Simulation summary

Task: estimate the GW (G₀W₀@r2SCAN) result for ordered PbHf$_{0.5}$Zr$_{0.5}$O$_3$ (P4/mmm).
Answer: theoretical band gap 2.8 eV

Q: What does r²SCAN give for Ga2SnTe (I-42d) (-1.5% uniaxial strain along [100])?
A: The lattice constant c is 12.54 Å, the density is 5.377 g/cm³, the mean distance to the nearest neighbour is 2.652 Å, the shortest distance from Te to its first shell of neighbours is 2.748 Å, the longest distance from Te to its first shell of neighbours is 2.756 Å and the mean transverse strain is 0.501 %.

Q: What does HSE give for Sn$_2$Mg$_3$Se$_2$Te$_3$ (C2/m)?
A: The theoretical smallest direct gap is 1.209 eV.

Q: What does HSE give for Al$_2$In$_4$NAs$_5$ (P3m1) (pressurized to 1.5 GPa)?
A: The theoretical band gap is 0.0 eV.

Task: estimate the HSE06@PBE result for lithium metasilicate (Li$_2$SiO$_3$) (Cmc2$_1$) (+3.6% [010] uniaxial strain, lateral dimensions fixed).
Answer: theoretical band gap 6.8 eV

Q: What does vdW-DF-cx give for ordered Ba$_{0.5}$Ca$_{0.5}$TiO$_3$ (Pmm2)?
A: The theoretical smallest direct gap is 2.453 eV.

Q: What does r²SCAN give for Mg$_3$S$_2$Te (P6$_3$mc)?
A: The hole mass (harmonic mean over directions) is 0.515 m_e, the shear modulus (Hill average) is 17.65 GPa, the Young's modulus (Hill average) is 47.37 GPa, the elastic constant C11 is 76.61 GPa and the elastic constant C12 is 39.99 GPa.

Task: estimate the PET-OMat-S (machine-learned potential) result for TlAsH$_4$ (C2).
Answer: volume 17 Å³/atom

Q: What does r²SCAN give for TlBa$_2$PCl$_2$ (P-6m2) (+4.5% equibiaxial strain in (0001)) (remark: doubtful)?
A: The hole mass (harmonic mean over directions) is 2.848 m_e.

Task: estimate the r²SCAN result for SnSr$_3$Te$_4$ (Pmm2) (uniaxial strain ∥ [001]: +2%).
Answer: energy relative to the unstrained cell 1.922 meV/atom and uniaxial stress, positive in tension 0.848 GPa

Task: estimate the HSE result for CuNa$_2$SbS$_4$ (I-42m).
Answer: theoretical band gap 1.8 eV

Task: estimate the HSE result for Pt$_2$Co$_3$Mo$_3$ (Pmm2) (remark: doubtful).
Answer: volume 14 Å³/atom

Q: What does r²SCAN give for ordered GaP$_{0.875}$As$_{0.125}$ (Fmm2) (remark: doubtful)?
A: The mean electron mass is 0.43 m_e.

Q: What does GGA-PBEsol give for Cd3SSe2 (P3m1)?
A: The hole mass (harmonic mean over directions) is 0.212 m_e.

Q: What does r²SCAN give for SnInCsF$_6$ (P312)?
A: The volume is 23 Å³/atom.

Task: estimate the PET-OMat-S (machine-learned potential) result for Ga$_2$CuTlTe$_4$ (I-42m).
Answer: elastic constant C11 38.69 GPa, elastic constant C12 31.25 GPa, elastic constant C13 30.10 GPa, elastic constant C33 36.10 GPa and elastic constant C44 -1.78 GPa